Crystal, Case, Functional, Remark, Result
TiN(100) (clean surface), "Mo(CO)6 adsorbed on a full inhibitor layer of octylphosphonic acid (bound by OctPO3H2 → PC8H18O3* + ½ H2; 5.0 per nm²), less one molecule per cell,, 1.78 nm² supercell", transition-state theory on r2SCAN+rVV10, not checked against measurements; with estimated vibrations, Arrhenius activation energy of molecular desorption (250 °C) 0.48 eV; log10 of the prefactor of molecular desorption in s⁻¹ (250 °C) 16.4; log10 of the rate constant of molecular desorption in s⁻¹ (150 °C) 10.7; log10 of the rate constant of molecular desorption in s⁻¹ (250 °C) 11.8; log10 of the rate constant of molecular desorption in s⁻¹ (350 °C) 12.5
a-HfO₂ (F coverage: 6.7 nm⁻²), "MoCl5 adsorbed, cell footprint 1.19 nm², gas pressure set to 10 Pa", transition-state theory on HSE06-D3(BJ)//r2SCAN+rVV10, not checked against measurements; one patch of a glass that a learned potential made; the slab has a lower form, "log10 of the equilibrium fractional coverage by the intact molecule, ignoring reactions (250 °C) 0.0"
bare Ru(0001) surface, "bis(cyclopentadienyl)cobalt adsorbed on a full inhibitor layer of bis(dimethylamino)dimethylsilane (bound by SiMe2(NMe2)2 → SiC6H17N2* + ½ H2; 1.9 per nm²), less one molecule per cell,, 1.57 nm² supercell", rev-vdW-DF2//r2SCAN+rVV10, not checked against measurements, molecular adsorption energy (negative if bound) -1.10 eV
a-SiO₂ with an OH site density of 4.1 sites/nm², "reaction O-H* + MoO2Cl2 → O-MoO2Cl* + HCl at a full inhibitor layer of (dimethylamino)dimethyl(3,3,3-trifluoropropyl)silane (bound by SiMe2(C2H4CF3)(NMe2) + H* → SiC5H10F3* + C2H7N; 2.1 per nm²), cell footprint 1.45 nm², gas pressure set to 10 Pa", transition-state theory on rev-vdW-DF2//r2SCAN+rVV10, not checked against measurements; an unconfirmed saddle; one patch of a glass that a learned potential made; the slab has a lower form; with estimated vibrations, "log10 of the net rate per site in s⁻¹, ignoring competing reactions (250 °C) -5.9; log10 of the net rate per site in s⁻¹, ignoring competing reactions (400 °C) -4.8; log10 of the net rate per site in s⁻¹, ignoring competing reactions (550 °C) -4.1"